DFT results

With r2SCAN+rVV10, we obtain for Cl2 adsorbed on bare Ru(0001) (coverage 0.99 per nm², reacted: split into 2 × Cl (on Ru), 1 Cl-Cl bond opened) (remark: this method missed its lab check) an energy of reactive adsorption from the gas phase, negative for exothermic adsorption of -5.68 eV. Calculations on a substrate-free Hf0.5Zr0.5O2 film with a thickness of 3 cation layers, cut parallel to the (111) plane of the polar Pca21 crystal (polar c axis, layer-by-layer Hf/Zr ordering, 4 adsorbed H2O per face per 45 Å² surface unit cell) with r2SCAN+rVV10 (remark: not checked against measurements; includes the effect of the field from its faces' net charge) yield a surface excess energy per unit area relative to the parent crystal and gaseous H2O at 0 K, averaged over both sides of -0.243 J/m2 and an E_form from bulk monoclinic P21/c and free molecular H2O at 0 K of -76.1 meV per cation. With r2SCAN on r2SCAN+rVV10 geometries, we obtain for intact adsorbed O2 on bare, unpassivated (001) surface of the C54 polymorph of TiSi2 (adsorbed at a surface density of 0.64 × 10¹⁴ per cm²) (remark: the thin slab distorts; the surface is metastable, as it has a lower form; at best metastable, as a reacted form is lower) an adsorbate-modified work function of 4.05 eV. Calculations on an N atom (in C6H19HfInN3O2; bonded to 2 C, Hf and In) of the adsorbed product of the step In-O-H* + Hf(NMe2)4 → In-O-Hf(NMe2)3* + HNMe2 (earlier: InMe3 binds at O-H and loses Me as CH4, then H2O replaces the grafted group's Me with OH, releasing CH4 (twice)) on (101)-oriented α-cristobalite SiO2 with a single-silanol surface concentration of 4.9 × 10¹⁴ cm⁻² (adsorbed at a surface density of 0.61 × 10¹⁴ per cm²) with r2SCAN ΔSCF on r2SCAN+rVV10 geometries (remark: not checked against measurements; the product may have lower forms) yield a N 1s XPS peak shift in binding energy, with N bonded to 2 C and one Hf in vapor-phase Hf(NMe2)4 set to zero of 1.47 eV, an initial-state component of the N 1s XPS chemical shift with respect to N bonded to 2 C and Hf in gaseous tetrakis(dimethylamido)hafnium of 2.19 eV and a core-hole screening contribution to the N 1s core-level shift with respect to N bound to 2 C and Hf in gas-phase TDMAH of -0.72 eV. With r2SCAN with HSE06 band edges, we obtain for a magnesium dopant on a germanium site (Mg_{Ge}) in zinc-blende Ge0.5Si0.5 (under the most favourable growth conditions for the dopant, Δμ_Mg = -0.53 eV and Δμ_Ge = 0 eV relative to the elemental phases) (remark: not checked against measurements) a formation energy (charge 0, Fermi level at VBM) of 3.08 eV, a formation energy (charge -1, Fermi level at VBM) of 3.50 eV, a formation energy (charge -2, Fermi level at VBM) of 4.26 eV and a formation energy (E_F = E_g/2) of 2.95 eV. Calculations on the band of the rock of CH3 bonded to C (the 2nd highest in wavenumber of 3 such; 2 modes per cell) at the reacting site after the step AsH2C(CH3)3(g) → AsHC(CH3)3* + H* (at two bonded surface atoms (bare Al and bare As)) on clean AlAs(110) (1.4 nm² cell) with PBEsol (remark: not checked against measurements; the product may have lower forms; rough, from few k-points) yield a sum of the two in-plane components of the infrared intensity per cell of 4.4 km/mol. Calculations on H interstitial in an amorphous In-Zn mixed oxide (In:Zn = 1:5 by moles of metal) (in charge state -1, bonded as H–O(Zn)3 with O–Zn distances 1.96, 2.00, 2.21 Å, next O 1.85 Å from H) with r2SCAN (remark: a learned potential made the glass; this method's wavenumbers just missed their lab check) yield a calculated harmonic O-H stretch frequency of 3479 cm⁻¹, a d_O-H of 0.976 Å and a Bader charge on H of 0.58 e. Calculations on dissociative electron ionisation of an isolated AsO2(OH) molecule giving neutral AsO(OH), O⁺ and 2 outgoing electrons with B2GP-PLYP-D3(BJ)//ωB97X-D3(BJ) (remark: not checked against measurements) yield a thermochemical onset at 0 K of 16.46 eV.